Calculated properties

Within revPBE0, CsK2Au3C6 (space group No. 12) (remark: doubtful: it includes the strain energy of another functional's geometry) is found to have a CsAuC2–KAuC2 mixing energy (P4/mmm endmembers as reference) of 10.18 meV atom⁻¹.